compound & space group & measured & theory & remark & result \\
\hline
half-Heusler HfIrSb & - & - & rev-vdW-DF2 & - & formation energy -0.9 eV/atom \\
NdRuSi & P4/nmm, no. 129 & - & DFT-PBE & 4f moments left out & magnetic moment per atom 0.0 μ_B/atom \\
RbPaSe$_{3}$ & Pm$\bar{3}$m, no. 221 & - & r2SCAN+rVV10 & - & formation energy -1.6 eV/atom \\
Tm2Te3 & Fddd & - & r2SCAN+rVV10 & 4f moments left out & magnetic moment per atom 0.0 μ_B/atom \\
BaSrSnO$_{4}$ & C2/m, no. 12 & - & DFT (r2SCAN) & - & volume per atom 16 Å³ per atom \\
KV(SO$_{4}$)$_{2}$ & R$\bar{3}$, no. 148 & - & r2SCAN+U & - & ρ 2.97 g/cm3 \\
KPbSb & P6$_{3}$/mmc, no. 194 & - & DFT (r2SCAN) & - & formation energy -0.4 eV/atom \\
Co$_{2}$GeSiS$_{6}$ & P4$_{2}$cm, no. 101 & - & DFT (r2SCAN) & - & formation energy -0.5 eV/atom \\
Tl$_{3}$LuI$_{6}$ & C2, no. 5 & - & DFT (r2SCAN) & - & volume per atom 47 Å³ per atom \\
pyrite-type manganese ditelluride & - & ordered moment 5 μB (pyrite, for Mn) & r2SCAN+rVV10 & - & maximum local magnetic moment 4.36 Bohr magnetons; magnetisation μ$_{0M}$ 0.00 T; ferromagnetic stabilization energy relative to the lowest competing magnetic order -110 meV per magnetic atom \\
Cs$_{2}$FeO(PO$_{4}$) & C222$_{1}$, no. 20 & - & r2SCAN+U & - & magnetic moment per atom 0.0 μ_B/atom \\
ScMnCoNi$_{3}$ & R3m, no. 160 & - & DFT (r2SCAN) & - & formation energy -0.3 eV/atom \\
Lu$_{2}$MgSe$_{4}$ & Fd$\bar{3}$m, no. 227 & - & an optimally tuned hybrid (PBE-based, with a spin-orbit correction) & - & calculated E$_{g}$^dir − E$_{g}$ (optimally tuned hybrid) 0.00 eV \\
Th$_{2}$SnN$_{2}$Br & I4/mmm, no. 139 & - & DFT (r2SCAN) & - & formation energy -1.8 eV/atom \\
Mn$_{6}$PtGa & P4/mmm, no. 123 & - & DFT (r2SCAN) & - & maximum local magnetic moment 3.78 Bohr magnetons; magnetisation μ$_{0M}$ 0.06 T; modulus of the electron spin polarization P(E$_{F}$) 5 %; ferromagnetic stabilization energy relative to the lowest competing magnetic order -128 meV per magnetic atom \\
RbCd$_{2}$P$_{3}$ & Imm2, no. 44 & - & DFT (r2SCAN) & - & magnetic moment per atom 0.0 μ_B/atom \\
CaCoGe & Pnma & - & DFT (r2SCAN) & - & ρ 5.17 g/cm3; atomization energy per atom 3.90 eV/atom; N(E$_{F}$) 0.518 per eV per atom \\
Y$_{3}$SbSe$_{6}$ & Pm, no. 6 & - & hybrid DFT (HSE06) & - & calculated band gap 1.9 eV \\
CsCoBr$_{3}$ & P6$_{3}$/mmc, no. 194 & - & r2SCAN+U & - & calculated min. direct gap 2.71 eV \\
RuBr$_{3}$ (ruthenium(III) bromide) & Pmmn, no. 59 & - & hybrid DFT (HSE06) & - & calculated min. direct gap 1.33 eV \\
GdYF$_{6}$ & P$\bar{1}$, no. 2 & - & DFT (r2SCAN) & the magnetic order is undecided & maximum local magnetic moment 6.88 Bohr magnetons; magnetisation μ$_{0M}$ 0.74 T; ferromagnetic stabilization energy relative to the lowest competing magnetic order 0.0 meV per magnetic atom \\
AgCoCrF$_{7}$ & Cc, no. 9 & - & r2SCAN+rVV10 & - & magnetic moment per atom 0.0 μ_B/atom \\
LaNiAs & P6$_{3}$/mmc, no. 194 & - & DFT-PBE & - & ρ 7.27 g/cm3; formation energy with respect to competing phases -28 meV/atom; atomization energy per atom 5.06 eV/atom; N(E$_{F}$) 0.33 per eV per atom \\
K$_{2}$NiBr$_{3}$Cl & Immm, no. 71 & - & r2SCAN+rVV10 & - & magnetic moment per atom 0.0 μ_B/atom \\
La2C & P-3m1 & - & r2SCAN+rVV10 & - & volume per atom 27 Å³ per atom \\
CaCoH$_{5}$ & Immm, no. 71 & - & DFT-PBE & - & magnetic moment per atom 0.0 μ_B/atom \\
BaHgO$_{2}$ & R$\bar{3}$m, no. 166 & - & hybrid DFT (HSE06) & - & calculated min. direct gap 4.01 eV \\
B$_{8}$O$_{9}$S$_{3}$ & P1, no. 1 & - & DFT-PBE & - & volume per atom 33 Å³ per atom \\
HfClF$_{3}$ & Fmmm, no. 69 & - & r2SCAN+rVV10 & - & calculated band gap 3.6 eV \\
Rb$_{2}$CaPbBr$_{6}$ & C2/m, no. 12 & - & r2SCAN+rVV10 & - & ρ 4.35 g/cm3; formation energy with respect to competing phases 7 meV/atom; atomization energy per atom 3.41 eV/atom \\
Rh$_{2}$MnAl & Fm$\bar{3}$m, no. 225 & - & r2SCAN+rVV10 & - & volume per atom 13 Å³ per atom \\
KFe$_{2}$(PO$_{4}$)$_{2}$ & R$\bar{3}$, no. 148 & - & DFT (r2SCAN) & - & magnetic moment per atom 0.0 μ_B/atom \\